Q: What does r2SCAN+rVV10 give for Zn$_2$AuAlS$_4$ (I-42m, No. 121)?
A: The crystallographic density D$_x$ is 5.03 g cm⁻³, the energy above the convex hull of competing phases is 77 meV atom⁻¹ and the cohesive energy (E$_{coh}$) is 3.72 eV atom⁻¹.